First-principles data

## Ti4C2SSe [P-6m2], As substituting for S, 1 in 4
DFT (LDA) results
density of states within about 0.4 eV of the Fermi energy: 0.318 states/eV per atom

## WRu$_2$Ni$_2$ [Fmm2, no. 42]
DFT (r2SCAN) results
density of states within about 0.4 eV of the Fermi energy: 1.182 states/eV per atom
Voigt–Reuss–Hill shear modulus: 108.2 GPa
Hill Young's modulus E$_H$: 287.5 GPa
Voigt-Reuss-Hill Poisson ratio ν$_{VRH}$: 0.329
isotropic aggregate V$_P$: 5.703 km s⁻¹
transverse sound velocity v$_t$ of the polycrystalline aggregate: 2.882 km s⁻¹

## MgHfPt$_{14}$ [P4/mmm, no. 123], V$_{Pt}^{×}$ (site 5 of 5), calculated in a cell of 32 atoms
optB88-vdW results
density of states within about 0.4 eV of the Fermi energy: 1.053 states/eV per atom

## TiVO$_4$ [Pmma, no. 51]
r2SCAN+rVV10 results
density of states within about 0.4 eV of the Fermi energy: 0.228 states/eV per atom
spin polarization near E$_F$: 99.57 %
max. atomic spin moment m$_s$: 0.912 μB

## ordered Sn$_{0.3125}$Ge$_{0.6875}$ [Cm, no. 8], In$_{Sn}$ (site 1 of 5), sublattice concentration 1/15
hybrid DFT (HSE06) results
density of states within about 0.4 eV of the Fermi energy: 0.059 states/eV per atom

## C11b Ti$_2$Pd
DFT (PBEsol) results
density of states within about 0.4 eV of the Fermi energy: 0.759 states/eV per atom

## Hf$_2$ZrVSe$_8$ [P2/m, no. 10], Nb$_{Hf}$ (site 1 of 2), sublattice concentration 1/4
rVV10 results
density of states within about 0.4 eV of the Fermi energy: 0.301 states/eV per atom
spin polarization near E$_F$: 57.75 %
cell spin magnetic moment: 2.999 μB
max. atomic spin moment m$_s$: 1.480 μB

## TaMo3C2N2 [P-6m2], B substituting for C, 1 in 8
DFT (PBEsol) results
density of states within about 0.4 eV of the Fermi energy: 0.272 states/eV per atom

## BaIrRhB$_2$ [I-4m2, no. 119], S$_{B}$, sublattice concentration 1/10
DFT (r2SCAN) results
density of states within about 0.4 eV of the Fermi energy: 0.296 states/eV per atom

## TiAu$_2$Cu [P4/mmm, no. 123], Hg$_{Au}$, sublattice concentration 1/16
hybrid DFT (HSE06) results
density of states within about 0.4 eV of the Fermi energy: 0.384 states/eV per atom
spin polarization near E$_F$: 18.43 %
cell spin magnetic moment: 7.907 μB
max. atomic spin moment m$_s$: 0.836 μB

## Ti$_2$MoAl$_5$ [P4/mmm, no. 123], Nb$_{Ti}$ (site 2 of 2), sublattice concentration 1/8
DFT (r2SCAN) results
density of states within about 0.4 eV of the Fermi energy: 0.603 states/eV per atom

## Nb2Mn3Ge [P63/mmc], Ta substituting for Nb, 1 in 12
DFT (r2SCAN) results
density of states within about 0.4 eV of the Fermi energy: 0.836 states/eV per atom
spin polarization near E$_F$: 1.85 %
cell spin magnetic moment: 27.23 μB
max. atomic spin moment m$_s$: 2.244 μB

## HfCu$_4$Al [F-43m, no. 216]
hybrid DFT (HSE06) results
density of states within about 0.4 eV of the Fermi energy: 0.364 states/eV per atom

## W2Fe3P [P63/mmc], S substituting for P, 1 in 6
DFT (PBEsol) results
density of states within about 0.4 eV of the Fermi energy: 1.233 states/eV per atom
spin polarization near E$_F$: -20.07 %
cell spin magnetic moment: 9.628 μB
max. atomic spin moment m$_s$: 0.630 μB

## Cr [Pm-3n, no. 223], Be$_{Cr}$ (12-fold site), sublattice concentration 1/32
OFR2 results
density of states within about 0.4 eV of the Fermi energy: 0.793 states/eV per atom

## CrTa$_2$NbC$_4$ [R3m, no. 160], Mn$_{Nb}$, sublattice concentration 1/4
r2SCAN+rVV10 results
density of states within about 0.4 eV of the Fermi energy: 0.338 states/eV per atom
spin polarization near E$_F$: 18.08 %
cell spin magnetic moment: 12.88 μB
max. atomic spin moment m$_s$: 3.294 μB